Computed values

1. hexagonal GaN, vacant Ga site (Va_Ga), charge -1, spin 1, about Cs symmetry, nucleus: Ga with 4 N at 1.92 to 1.95 Å, 1.93 Å from the atom with the most spin, mean of 2 alike: PBEsol on HSE06 geometries (remark: the sign means little, as η is near 1) ⁶⁹Ga quadrupolar coupling constant CQ -10.2 MHz